Simulation summary

compound & system & theory & remark & result \\
\hline
isolated neutral Pt–Pb atom pair & lowest electronic state found, the interaction energy over the bare nuclei's repulsion & scalar-relativistic r2SCAN & not checked against measurements & screening function (1 Å apart) 0.00420; screening function (1.1 Å apart) 0.00296 \\
isolated neutral Na–Cr atom pair & lowest electronic state found, the interaction energy over the bare nuclei's repulsion & scalar-relativistic r2SCAN & not checked against measurements & screening function (1 Å apart) 0.0150; screening function (1.1 Å apart) 0.0108; screening function (1.2 Å apart) 0.00778; screening function (1.3 Å apart) 0.00553; screening function (1.4 Å apart) 0.00397; screening function (1.5 Å apart) 0.00289 \\
Sr–Sr pair (neutral atoms, isolated) & lowest electronic state found, the interaction energy over the bare nuclei's repulsion & scalar-relativistic r2SCAN & not checked against measurements & screening function (3.5 Å apart) 4.93e-05; screening function (3.75 Å apart) 1.73e-05; screening function (4 Å apart) -1.74e-05 \\
an isolated pair of neutral Mn and Re atoms & lowest electronic state found, the interaction energy over the bare nuclei's repulsion & scalar-relativistic r2SCAN & not checked against measurements; lacks spin-orbit coupling, which matters here & screening function (1 Å apart) 0.00468; screening function (1.1 Å apart) 0.00300; screening function (1.2 Å apart) 0.00187; screening function (1.3 Å apart) 0.00111; screening function (1.4 Å apart) 0.000629; screening function (1.5 Å apart) 0.000330 \\
an isolated pair of neutral B and La atoms & lowest electronic state found, the interaction energy over the bare nuclei's repulsion & scalar-relativistic r2SCAN & not checked against measurements; r2SCAN's free La atom has a configuration that isn't the lowest in CCSD(T) & screening function (0.8 Å apart) 0.0258; screening function (0.9 Å apart) 0.0187; screening function (1 Å apart) 0.0132; screening function (1.1 Å apart) 0.00899; screening function (1.2 Å apart) 0.00589; screening function (1.3 Å apart) 0.00370 \\
an isolated pair of neutral Nb and Xe atoms & lowest electronic state found, the interaction energy over the bare nuclei's repulsion & scalar-relativistic r2SCAN & not checked against measurements & screening function (1.4 Å apart) 0.00274; screening function (1.5 Å apart) 0.00203; screening function (1.6 Å apart) 0.00149; screening function (1.8 Å apart) 0.000789; screening function (2 Å apart) 0.000396; screening function (2.2 Å apart) 0.000182 \\
isolated neutral Co–Zr atom pair & lowest electronic state found, the interaction energy over the bare nuclei's repulsion & scalar-relativistic r2SCAN & not checked against measurements & screening function (0.25 Å apart) 0.176; screening function (0.3 Å apart) 0.138; screening function (0.35 Å apart) 0.107; screening function (0.4 Å apart) 0.0851; screening function (0.45 Å apart) 0.0685; screening function (0.5 Å apart) 0.0555 \\
an isolated pair of neutral Ne and In atoms & lowest electronic state found, the interaction energy over the bare nuclei's repulsion & scalar-relativistic r2SCAN & not checked against measurements & screening function (3 Å apart) 5.32e-06 \\